First-principles data

Q: What does r²SCAN give for the (101) surface of MnNi4 (I4/m) (outermost layer a half-occupied layer of Mn, subsurface Ni)?
A: The directionally averaged tensile surface stress is 2.1 N/m.